KSn(SO4)F in P-1 | BSE on r2SCAN | F K-edge linear dichroism 2.97 Mb | BSE core-exciton binding energy of the first F K-edge peak 1.6 eV
AlF5Rb2 in P4/mmm | BSE on r2SCAN | F K-edge linear dichroism 0.93 Mb | BSE core-exciton binding energy of the first F K-edge peak -0.6 eV
F4Sn in I4/mmm | BSE on r2SCAN | F K-edge linear dichroism 2.21 Mb | BSE core-exciton binding energy of the first F K-edge peak 1.2 eV
BiClF8 in P-1 | BSE on r2SCAN | F K-edge linear dichroism 5.78 Mb | BSE core-exciton binding energy of the first F K-edge peak 3.8 eV